CaZnN (space group P4/nmm, no. 129) by PBEsol → volumetric mass density 4.34 g/cm³, density of states at the Fermi level 0.43 per eV per atom